[TASK on r2SCAN+rVV10 geometries] orthorhombic (Pca2_1) Hf₀.₅Zr₀.₅O₂(001) ferroelectric capacitor with B-terminated ZrB₂(0001) electrodes at zero bias, 8 cation layers thick, ordered alloy, AlB₂-type ZrB₂ strained to match the film, abrupt interfaces, single domain, polarization relative to cubic fluorite (remark: the same calculation in r2SCAN+rVV10 missed its lab check; includes any change in the interface's bonding): ferroelectric modulation of the electron barrier height (polarisation away from minus towards the electrode) = -0.86 eV
[PBEsol with a finer k-mesh on r2SCAN+rVV10 geometries] a shorted capacitor of tetragonal (P4mm) PbZr0.5Ti0.5O3 (001) between Co-ended CoAl(001) electrodes, 16 cation planes thick, ending in (Zr,Ti)O2 below and PbO above, ordered alloy, CsCl-type CoAl strained to fit the film, abrupt single-domain model, at the top electrode (remark: the same calculation in r2SCAN+rVV10 missed its lab check; sensitive to spin; a band edge is near the Fermi level in r2SCAN+rVV10, so carriers may spill into the film; includes any change in the interface's bonding): ferroelectric modulation of the electron barrier height (polarisation away from minus towards the electrode) = 0.94 eV
[PBEsol on r2SCAN+rVV10 geometries] a shorted capacitor of polar (Pca21) HfO2 (001) between N-ended ZrN(111) electrodes, 8 cation planes thick, rock-salt ZrN strained to fit the film, abrupt single-domain model, polarization counted from cubic fluorite (remark: the same calculation in r2SCAN+rVV10 missed its lab check; the electrode is strained by up to 6.9%; an electrode reconstructed; includes any change in the interface's bonding): ferroelectric modulation of the electron barrier height (polarisation away from minus towards the electrode) = -1.43 eV
[spin-polarized r2SCAN+rVV10 on geometries relaxed without spin] orthorhombic (Pca2_1) Hf₀.₅Zr₀.₅O₂(001) ferroelectric capacitor with Ti-terminated TiN(111) electrodes at zero bias, 8 cation planes thick, ordered alloy, rock-salt TiN strained to fit the film, single domain, polarization counted from cubic fluorite, with Al in place of all the outermost cations and 1/2 O removed for each outermost cation at its top interface, at the bottom electrode (remark: the same calculation in r2SCAN+rVV10 missed its lab check; an interface reacted; includes any change in the interface's bonding): ferroelectric modulation of the electron barrier height (polarisation away from minus towards the electrode) = 0.47 eV